Simulation summary

Crystal  Space group  Theory  Average volume per atom [Å3/atom]
MgHg3Te4  P-43m  r2SCAN+rVV10  34.4